{"compound": "amorphous-phase InGaZnO4", "system": "H atom (neighbours Zn at 1.72 Å (which has 4 O), Ga at 1.77 Å (4 O); nearest O at 2.58 and 2.64 Å) at an O vacancy holding two H (charge +2; as one H on metal and a hydroxyl; the missing O was bonded to 2 Ga and 1 Zn; nearest metals Ga at 2.0 Å, Zn at 2.1 Å, Ga at 2.5 Å, Ga at 3.1 Å and In at 3.4 Å)", "method": "r²SCAN", "remark": "such values missed their lab check, which had only other elements; a learned potential made the glass", "nuclear quadrupole coupling constant C_Q of ²H [MHz]": 0.073, "quadrupole asymmetry parameter η": 0.02}